Simulation summary

Compound & Space group & System & Functional & net spin moment [μ_B/atom] \\
\hline
CoFCl & P2$_{1}$/m & - & sX-LDA & 1.00 \\
BaCoO3 & Cmcm & (100) surface, 11.4 Å film & r2SCAN+rVV10 & 0.59 \\
MnFe2Ni & P3m1 & (11-20) surface, 3.7 Å film & HSE12s & 2.96 \\
YMn2GeSi & I4mm & (100) surface, slab thickness = 3.9 Å & PBEsol & 1.11 \\
GdPt2Si2 & P4/nmm & (100) surface, 4.2 Å film & HSEsol & 1.42 \\
FePtPdNi (11-20) & R3m & thickness t = 6.7 Å & r2SCAN & 1.22 \\
LaRuCo$_{2}$ (11-20) & R3m & thickness t = 6.2 Å & HSE06 & 1.20 \\
PrSn$_{2}$ & Cmmm & - & PBEsol & 0.74 \\
LaFe2AlO6 & Imm2 & (100) surface, 8.4 Å film & HSE03 & 1.00 \\
Fe$_{3}$B$_{2}$ & Immm & - & r2SCAN & 1.25 \\
CaMn$_{4}$Ge$_{6}$ & I-42m & - & HSEsol & 0.94 \\
Na$_{2}$BaFeV$_{2}$O$_{8}$ & P-3m1 & - & PBEsol & 0.29 \\